With DFT (PBEsol), we obtain for rhombohedral GaAlP₂ (R3m, No. 160) a wavenumber of the lowest-lying optical phonon at the Brillouin zone centre (negative if imaginary) of 89.67 cm-1.